First-principles data

## Ca3 In1 O1 (#194)
r2SCAN meta-GGA results
heat of formation: -1.6 eV per atom

## CsTlRuCl6 (P312)
r²SCAN+rVV10 results
heat of formation: -1.2 eV per atom

## B2 Cr1 O6 Sn1 (#2)
r²SCAN+U results
heat of formation: -2.3 eV per atom

## Al1 Co1 Ir1 Y2 (#44)
r2SCAN meta-GGA results
heat of formation: -0.6 eV per atom

## Ag1 Ga3 Sr1 (#119)
r2SCAN meta-GGA results
heat of formation: -0.4 eV per atom

## As6 Cu1 Ni1 (#12)
r2SCAN meta-GGA results
heat of formation: -0.1 eV per atom

## Be13 Nd1 (#226)
r2SCAN meta-GGA results
heat of formation: -0.2 eV per atom

## Zr3PdCu2Al3 (P-62m)
r2SCAN meta-GGA results
heat of formation: -0.6 eV per atom

## Hf1 Nb1 Ta3 (#63)
r2SCAN meta-GGA results
heat of formation: 0.1 eV per atom

## Cu3 In3 Sr1 (#59)
r2SCAN meta-GGA results
heat of formation: -0.2 eV per atom

## Mo1 Ni1 Ti4 (#123)
r2SCAN meta-GGA results
heat of formation: -0.1 eV per atom

## Al1 Fe1 Nb1 (#189)
r2SCAN meta-GGA results
heat of formation: -0.2 eV per atom

## Cs1 K1 N2 O6 (#15)
r2SCAN meta-GGA results
heat of formation: -1.1 eV per atom

## Pd2 Si3 Ti3 (#63)
r2SCAN meta-GGA results
heat of formation: -0.8 eV per atom

## Ga1 Sn1 Sr2 (#11)
r2SCAN meta-GGA results
heat of formation: -0.7 eV per atom

## Hg1 La1 O8 Tc2 (#164)
r²SCAN+rVV10 results
heat of formation: -1.8 eV per atom

## Fe4 Ni5 Rh4 (#87)
r2SCAN meta-GGA results
heat of formation: -0.1 eV per atom

## RuBr2Cl (Amm2)
r²SCAN+rVV10 results
heat of formation: -0.5 eV per atom

## Ni1 Rh5 (#47)
r2SCAN meta-GGA results
heat of formation: 0.0 eV per atom

## Cu2 In1 Mg1 (#194)
r2SCAN meta-GGA results
heat of formation: -0.1 eV per atom

## Ga1 In2 Mn1 O6 (#1)
r²SCAN+U results
heat of formation: -2.0 eV per atom

## Ba4 O3 (#166)
r²SCAN+rVV10 results
heat of formation: -2.4 eV per atom

## Ag2 Mg1 (#63)
r2SCAN meta-GGA results
heat of formation: -0.1 eV per atom

## Ba2Mg6Si3 (P-62m)
r2SCAN meta-GGA results
heat of formation: -0.3 eV per atom

## Fe4 Rh1 (#166)
r2SCAN meta-GGA results
heat of formation: -0.1 eV per atom

## Ga4 Ir1 Ni1 Sc2 (#38)
r2SCAN meta-GGA results
heat of formation: -0.7 eV per atom

## Ag1 Au2 Ca4 Pd1 (#166)
r2SCAN meta-GGA results
heat of formation: -0.6 eV per atom

## Ba1 K2 Se4 Th1 (#10)
r²SCAN+rVV10 results
heat of formation: -2.0 eV per atom

## RbGa3P6O20 (C2221)
r2SCAN meta-GGA results
heat of formation: -2.3 eV per atom

## Eu1 Lu2 Se4 (#62)
r²SCAN+rVV10 results
heat of formation: -2.2 eV per atom

## SnRuS (P21/c)
r2SCAN meta-GGA results
heat of formation: -0.3 eV per atom

## Ir1 Ti1 V2 (#40)
r2SCAN meta-GGA results
heat of formation: -0.6 eV per atom